Q: What does MACE-MPA-0 (machine-learned potential) give for RuNiSi (Pnma)?
A: The shear modulus (Hill average) is 105.0 GPa, the Young's modulus (Hill average) is 274.4 GPa, the Poisson's ratio (Hill average) is 0.307, the longitudinal speed of sound in a polycrystal is 6.578 km/s, the transverse speed of sound in a polycrystal is 3.470 km/s and the elastic Debye temperature is 505.6 K.

Q: What does r²SCAN give for orthorhombic Hg3CdS2Te2 (Amm2, orthorhombic)?
A: The shear modulus (Hill average) is 11.20 GPa, the Young's modulus (Hill average) is 31.16 GPa, the Poisson's ratio (Hill average) is 0.391, the longitudinal speed of sound in a polycrystal is 2.988 km/s, the transverse speed of sound in a polycrystal is 1.263 km/s and the elastic Debye temperature is 136.0 K.

Q: What does r²SCAN give for monoclinic V2OF4 (C2/c, monoclinic)?
A: The shear modulus (Hill average) is 44.79 GPa, the Young's modulus (Hill average) is 114.6 GPa, the largest spin moment on one atom is 1.600 μB, the Poisson's ratio (Hill average) is 0.279, the longitudinal speed of sound in a polycrystal is 6.077 km/s and the transverse speed of sound in a polycrystal is 3.366 km/s.

Q: What does SOGGA give for Rb2K2Cd2SnSi (Amm2)?
A: The shear modulus (Hill average) is 8.17 GPa, the Young's modulus (Hill average) is 20.93 GPa, the highest zone-centre vibration of the computed cell is 291.2 cm⁻¹, the Poisson's ratio (Hill average) is 0.280, the longitudinal speed of sound in a polycrystal is 2.726 km/s and the transverse speed of sound in a polycrystal is 1.506 km/s.

Task: estimate the PET-OMat-S (machine-learned potential) result for monoclinic GaAl2In3N5As (Cm, monoclinic).
Answer: shear modulus (Hill average) 47.36 GPa, Young's modulus (Hill average) 124.7 GPa, highest zone-centre vibration of the computed cell 628.5 cm⁻¹, energy of mixing from In3Ga3N5As and In3Al3N5As in the Cm structure -9.877 meV/atom, Poisson's ratio (Hill average) 0.316 and Vickers hardness (empirical estimate) 7.152 GPa

Task: estimate the PBEsol result for monoclinic Al3GaAs2P2 (Pm, monoclinic).
Answer: shear modulus (Hill average) 43.84 GPa, Young's modulus (Hill average) 110.9 GPa, Poisson's ratio (Hill average) 0.265, Vickers hardness (empirical estimate) 6.619 GPa, longitudinal speed of sound in a polycrystal 6.270 km/s and transverse speed of sound in a polycrystal 3.545 km/s

Q: What does SevenNet-l3i5 (machine-learned potential) give for TiVO4 (P21/m)?
A: The shear modulus (Hill average) is 21.67 GPa, the Young's modulus (Hill average) is 59.53 GPa, the Poisson's ratio (Hill average) is 0.373, the longitudinal speed of sound in a polycrystal is 6.346 km/s, the transverse speed of sound in a polycrystal is 2.855 km/s and the elastic Debye temperature is 373.2 K.

Task: estimate the PET-OMat-S (machine-learned potential) result for Y4SnTe4 (C2/m).
Answer: shear modulus (Hill average) 23.15 GPa, Young's modulus (Hill average) 56.94 GPa and Poisson's ratio (Hill average) 0.230

Q: What does PET-OMat-S (machine-learned potential) give for monoclinic Ga3PAs2 (Pm, monoclinic)?
A: The shear modulus (Hill average) is 41.41 GPa, the Young's modulus (Hill average) is 102.1 GPa, the Poisson's ratio (Hill average) is 0.233, the Vickers hardness (empirical estimate) is 6.253 GPa, the longitudinal speed of sound in a polycrystal is 5.010 km/s and the transverse speed of sound in a polycrystal is 2.957 km/s.

Q: What does r²SCAN give for orthorhombic Y2CaO4 (Cmcm, orthorhombic)?
A: The shear modulus (Hill average) is 54.34 GPa, the Young's modulus (Hill average) is 143.2 GPa, the Poisson's ratio (Hill average) is 0.317, the longitudinal speed of sound in a polycrystal is 6.550 km/s, the transverse speed of sound in a polycrystal is 3.388 km/s and the elastic Debye temperature is 467.1 K.

Q: What does PET-OMAD-S+D3(BJ) (machine-learned potential) give for orthorhombic Sr3AsSb (Pmmn, orthorhombic)?
A: The shear modulus (Hill average) is 22.95 GPa, the Young's modulus (Hill average) is 57.27 GPa, the Poisson's ratio (Hill average) is 0.248, the longitudinal speed of sound in a polycrystal is 3.829 km/s, the transverse speed of sound in a polycrystal is 2.217 km/s and the elastic Debye temperature is 229.1 K.

Q: What does PET-MAD-S 1.6 (machine-learned potential) give for monoclinic Sn2CdPbSe2S2 (C2/m, monoclinic)?
A: The shear modulus (Hill average) is 22.30 GPa, the Young's modulus (Hill average) is 58.09 GPa, the highest zone-centre vibration of the computed cell is 214.7 cm⁻¹, the Poisson's ratio (Hill average) is 0.303, the longitudinal speed of sound in a polycrystal is 3.531 km/s and the transverse speed of sound in a polycrystal is 1.878 km/s.